First-principles data

Crystal	Symmetry	Method	Remark	Direction-averaged hole mass mh (harmonic mean) [mₑ]
argyrodite Li6PSe5Cl	-	DFT-LDA	doubtful	1.465
CsNa2Bi	R-3m, no. 166	rMGGAC	-	0.316